First-principles data

At the transition-state theory on r²SCAN+rVV10 level, a single Cu adatom on one layer of pseudomorphic Au on Ru(0001) (remark: not checked against measurements; the added element's arrangement is assumed; only a scale, as the barrier is under 3 kT) shows a rate per path of hopping in the easiest direction (100 °C) of 1.2e+11 s⁻¹, a rate per path of hopping in the easiest direction (250 °C) of 2.7e+11 s⁻¹ and a rate per path of hopping in the easiest direction (400 °C) of 4.2e+11 s⁻¹. According to transition-state theory on PBEsol with r²SCAN+rVV10's prefactor, a Co adatom on Mo(110) (remark: the same calculation in r2SCAN+rVV10 missed its lab check on barriers; functionals disagree on its spin) has a rate per path of hopping in the easiest direction (25 °C) of 2100 s⁻¹, a rate per path of hopping in the easiest direction (100 °C) of 140000 s⁻¹, a rate per path of hopping in the easiest direction (250 °C) of 1.7e+07 s⁻¹ and a rate per path of hopping in the easiest direction (400 °C) of 2.4e+08 s⁻¹. At the transition-state theory on PBEsol with r²SCAN+rVV10's prefactor level, a single Mo adatom on one layer of pseudomorphic Mo on W(110) (remark: not checked against measurements; the added element's arrangement is assumed) shows a rate per path of hopping in the easiest direction (25 °C) of 40 s⁻¹, a rate per path of hopping in the easiest direction (100 °C) of 5600 s⁻¹, a rate per path of hopping in the easiest direction (250 °C) of 1.6e+06 s⁻¹ and a rate per path of hopping in the easiest direction (400 °C) of 3.6e+07 s⁻¹. At the transition-state theory on PBEsol with r²SCAN+rVV10's prefactor level, a single Cu adatom on Cu(100) with 1/4 ML of adsorbed O (remark: not checked against measurements; the added element's arrangement is assumed) shows a rate per path of hopping in the easiest direction (25 °C) of 0.23 s⁻¹, a rate per path of hopping in the easiest direction (100 °C) of 100 s⁻¹, a rate per path of hopping in the easiest direction (250 °C) of 110000 s⁻¹ and a rate per path of hopping in the easiest direction (400 °C) of 5.4e+06 s⁻¹.